Computed values

| formula | space group | theory | ρ0λ along the worst transport axis [10⁻¹⁶ Ω m²] |
|---|---|---|---|
| Y6Bi5Te7 | Pmm2 | r²SCAN+rVV10 | 963.0 |